{"compound": "AuVO3", "space_group": "R-3", "method": "r2SCAN", "computed energy gap [eV]": 0.69}
{"compound": "SrAg2Se2", "space_group": "C2/c", "system": "on the lattice of SrAg2Te2", "method": "r²SCAN+SOC", "computed energy gap [eV]": 0.82}